| crystal | space group | functional | result |
|---|---|---|---|
| ZrAgSn | Pnma | PET-OMAD-S (machine-learned potential) | isotropic shear modulus μ (Hill approximation) 43.75 GPa; Young's modulus (Voigt–Reuss–Hill average) 115.5 GPa; ν_VRH 0.320; longitudinal sound speed in the polycrystalline material 4.349 km/s; polycrystalline transverse sound velocity 2.237 km/s; Debye temperature derived from elastic moduli 274.2 K |
| InRu2Pa | Fm-3m, cubic | PET-MAD-S 1.6 (machine-learned potential) | isotropic shear modulus μ (Hill approximation) 49.35 GPa; Young's modulus (Voigt–Reuss–Hill average) 134.2 GPa; second-order elastic constant C11 209.1 GPa; second-order elastic constant C12 133.8 GPa; second-order elastic constant C44 59.17 GPa; ν_VRH 0.359 |